Crystal	Symmetry	Method	Remark	Energy of mixing from Zn3Ga2O6 and Zn3Al2O6 in the R3m structure [meV/atom]
ordered Zn3Al1.5Ga0.5O6	Pm, No. 6	HSE	doubtful: it includes the strain energy of another functional's geometry	14.01